Simulation summary

SiH(NMe2)3 adsorbed on amorphous SiO2 with 4.1 Si-CH3 per nm², coverage 0.69 per nm², intact by rev-vdW-DF2//r2SCAN+rVV10 (remark: not checked against measurements; one small patch, and a learned potential made the glass) => adsorption energy (negative if bound) -0.62 eV